Simulation summary

When the germanium–zirconium complex (Ge(Al)–Zr(Al)) in 2H-aluminum nitride (charge +1, spin 1/2, about Cs symmetry, nucleus: Al with 4 N at 1.87 to 1.92 Å, 2.94 Å from the atom with the most spin, mean of 2 alike) is calculated with HSE06 (remark: this charge is never the stable one), the ²⁷Al C_Q is -4.52 MHz, the quadrupolar asymmetry parameter η_Q is 0.70, the local spin population from Voronoi analysis is 0.013 electrons, the s contribution to the site's PAW-sphere spin magnetisation is 0.001 electrons, the p-projected spin magnetization within the atom's PAW sphere is 0.001 electrons and the atomic d spin population ρ_d (PAW sphere) is 0.002 electrons.